{"compound": "Y3Sc2InN6", "space_group": "P3m1", "system": "Mg substituting for Y (site 3 of 3), 1 in 9", "method": "PET-OMAD-S+D3(BJ) (machine-learned potential)", "substitution energy [eV]": 2.62}
{"compound": "Mo6PtAl", "space_group": "No. 200", "system": "neutral Pt antisite on the Al site, 32 atoms per supercell", "method": "PBEsol", "average outward displacement of the defect's nearest neighbors [angstrom]": 0.020, "displacement d_max of the most displaced host atom [angstrom]": 0.020}
{"compound": "Ge3Si3N8", "space_group": "No. 5", "method": "HSE06@PBE", "computed maximum gap around the Fermi energy [eV]": 4.525, "computed gap between the highest occupied and lowest unoccupied levels [eV]": 4.525}
{"compound": "CrVP2", "space_group": "No. 44", "method": "PBE", "lattice parameter a [angstrom]": 3.075, "b [angstrom]": 3.142, "lattice parameter c [angstrom]": 10.58, "calculated density [g/cm³]": 5.358, "mean distance to the closest neighbouring atom [angstrom]": 2.352, "shortest interatomic distance [angstrom]": 2.341}
{"compound": "lanthanum trialuminide", "system": "(0001)-oriented film, thickness t ≈ 9 Å", "method": "PBEsol", "work function Φ [eV]": 3.28}
{"compound": "SnSeS", "space_group": "Imma", "system": "(110) surface, 5.4 Å film", "method": "HSE06@PBE", "IP [eV]": 6.37}
{"compound": "NbH", "space_group": "I4/mmm", "system": "(001) surface, 9.8 Å film", "method": "PBEsol", "height difference between the highest and lowest nuclei in the film [angstrom]": 8.026, "shortest interatomic distance [angstrom]": 1.864}
{"compound": "gold", "method": "PBEsol", "mean density of states in a window of roughly ±0.4 eV centred on E_F [states/eV per atom]": 0.305, "directionally averaged bare plasma frequency [eV]": 8.878, "direction-averaged ρλ [10⁻¹⁶ Ω m²]": 8.459, "experiment": "plasma energy = 8.7 eV"}
{"compound": "InGaSbAs", "space_group": "No. 160", "system": "In-site Sn, site fraction 1/7", "method": "r2SCAN", "remark": "doubtful", "substitution energy [eV]": 0.68}
{"compound": "NiCu6", "space_group": "C2/m", "system": "(100) surface, 8.4 Å film", "method": "PBE", "mean distance to the closest neighbouring atom [angstrom]": 2.494, "height difference between the highest and lowest nuclei in the film [angstrom]": 7.567, "shortest interatomic distance [angstrom]": 2.460}
{"compound": "Al2SeS", "system": "S-site Bi in a sheet, site fraction 1/8", "method": "HSE06@PBE", "computed maximum gap around the Fermi energy [eV]": 1.248, "computed gap between the highest occupied and lowest unoccupied levels [eV]": 0.929, "total magnetic moment per cell [μ_B]": 1, "largest atomic spin magnetic moment [μ_B]": 0.191}
{"compound": "KNa2Cl3", "space_group": "No. 71", "method": "r2SCAN+D3(BJ)", "aggregate shear-wave velocity V_S [km/s]": 2.565, "Θ_D (elastic) [K]": 292.2}
{"compound": "Sn2S3Se", "space_group": "Pmc21", "system": "sheet, 2 layers", "method": "PBE+D3(BJ)", "remark": "doubtful", "electron affinity χ [eV]": 5.56}
{"compound": "Mg2AlIn3S8", "space_group": "No. 166", "method": "LDA", "direction-averaged hole mass m_h (harmonic mean) [m0]": 0.697}
{"compound": "PdTaNbS6", "space_group": "No. 8", "system": "neutral interstitial Ta, 27-atom simulation cell, with respect to the elemental phases", "method": "PET-OMAD-S (machine-learned potential)", "remark": "doubtful: it includes the strain energy of another functional's geometry", "formation energy E_f [eV]": -0.83}
{"compound": "SrMg2N2", "space_group": "No. 164", "system": "(11-20) surface plane, 7.3 Å thick film", "method": "WC", "computed bandgap [eV]": 0.69}
{"compound": "ZnNiCr4Se8", "space_group": "No. 216", "method": "r2SCAN", "mean density of states in a window of roughly ±0.4 eV centred on E_F [states/eV per atom]": 0.377, "spin polarisation of the electronic states near the Fermi level [%]": -23.21, "largest atomic spin magnetic moment [μ_B]": 2.888}
{"compound": "thortveitite-type cadmium diarsenate", "method": "PBE", "computed bandgap [eV]": 1.58}
{"compound": "BaYCu2O5", "space_group": "No. 123", "system": "Cu-site Co, site fraction 1/8", "method": "PBEsol", "remark": "doubtful: it includes the strain energy of another functional's geometry", "substitution energy [eV]": -1.49}
{"compound": "trigonal potassium fluorogermanate", "system": "(10-10) surface plane, 14.6 Å thick film", "method": "PBEsol", "mean distance to the closest neighbouring atom [angstrom]": 2.029, "height difference between the highest and lowest nuclei in the film [angstrom]": 12.79, "shortest interatomic distance [angstrom]": 1.800}
{"compound": "Pb2TiSnO6", "space_group": "No. 38", "system": "(010) surface plane, 16.0 Å thick film", "method": "PBE", "specific surface energy [J/m^2]": 0.52}
{"compound": "Al2Ga6Te3Se3S2", "space_group": "No. 6", "method": "PBE+D3(BJ)", "computed bandgap [eV]": 0.77}
{"compound": "SnPbGe2", "space_group": "No. 31", "system": "(100) surface plane, 6.6 Å thick film", "method": "LDA", "work function Φ [eV]": 4.97}
{"compound": "SnGe2SeTe2", "space_group": "P3m1", "system": "neutral Ge-on-Se antisite, 24-atom cell, from the pure elements", "method": "PBEsol", "remark": "doubtful", "formation energy E_f [eV]": 1.35}